Computed values

compound  symmetry  system  method  remark  result
CdHg5Te6  P3m1  -1.6% uniaxial strain along [0001]  DFT (LDA)  -  atomic volume 33.7 Å3/atom
HfAgCu  I4mm  -  hybrid DFT (HSE06)  -  bulk elastic modulus 128 GPa
In2GaPSb2  P-4m2  -  DFT (PBEsol)  -  atomic volume 29.4 Å3/atom
K2SrPb2Se4  C2/m  -  DFT (PBEsol)  doubtful  orientationally averaged electronic relative permittivity εr,∞ 6.686; long-wavelength index of refraction (isotropic average) 2.586
Sn6O  P-31m  -  DFT (PBEsol)  -  average DOS within approximately ±0.2 eV of the Fermi level 0.578 states/eV per atom; stiffness matrix element C11 53.09 GPa; stiffness matrix element C12 59.98 GPa; stiffness matrix element C13 57.91 GPa; stiffness matrix element C33 63.32 GPa; stiffness matrix element C44 -1.36 GPa
ScWN3  Ama2  -  DFT (PBEsol)  -  atomic volume 13.0 Å3/atom
Ta2PdSi2  Immm  -  hybrid DFT (HSE06)  -  average DOS within approximately ±0.4 eV of the Fermi level 0.229 states/eV per atom
Ba2ZrNbO6  Fm-3m  -  DFT (LDA)  -  formation energy from the elements -3.47 eV atom⁻¹
ScTiCo4Al2  P4/mmm  -  r2SCAN+rVV10  -  average DOS within approximately ±0.2 eV of the Fermi level 0.410 states/eV per atom; electron spin polarization in an energy window around EF 94.55 %; maximum site-projected spin moment 0.522 μB
Mg5SSeTe3  R3m  -  hybrid DFT (HSE06)  -  theoretical electronic band gap 2.52 eV
Ti3VGa2N2  P3m1  -  DFT (r2SCAN)  -  lowest optical-branch frequency at the BZ center (negative for an imaginary mode) 96.28 1/cm
Ta2Mo2CN  P-3m1  -  DFT (r2SCAN)  -  theoretical electronic band gap 0.00 eV
Ti2Ag3  C2/m  -  DFT (r2SCAN)  -  lowest optical-branch frequency at the BZ center (negative for an imaginary mode) 110.5 1/cm
Nb3MoCN2  Immm  -  DFT (PBEsol)  -  atomic volume 11.6 Å3/atom
LaRu2SiAs  I4mm  -0.5% biaxial strain in the (001) plane  HISS  -  atomic volume 17.7 Å3/atom
Na2SiSeO6  R3  -  DFT (r2SCAN)  -  formation energy from the elements -1.76 eV atom⁻¹